{"compound": "RbMnSb", "space_group": "#129", "method": "r²SCAN+rVV10", "average electron effective mass [m_e]": 1.00}